Formula, Case, Method, Remark, ΔSBH for electrons (positive = increase in effective work function) [eV]
Al_N in the TiN(001)/a-Ta2O5/TiN(001) stack with 5.2 excess O per nm², "1.5 Å from the electrode's outermost atomic layer at interface 1, bonded to 5 Ti, 8.6×10¹³ cm⁻²", HSE06, one site in one model; the defect moves or rebonds away from this site; includes a wider rearrangement of the stack; only its sign was checked against measurements, -0.57
Nb_Hf in the TiN(001)/a-HfO2/TiN(001) stack with 5.2 excess O per nm², "site coordinated to 1 N and 7 O, 2.6 Å from the electrode's surface plane at interface 1, 8.6×10¹³ cm⁻²", PBEsol, one site in one model; only its sign was checked against measurements, -0.14
Ti replacing Hf in the Mo(110)/m-HfO2(010)/Mo(110) MIM stack, "site coordinated to 1 Mo and 5 O, 2.6 Å from the electrode's surface plane at interface 1, 9.4×10¹³ cm⁻²", PBEsol, one site in one model; only its sign was checked against measurements, 0.07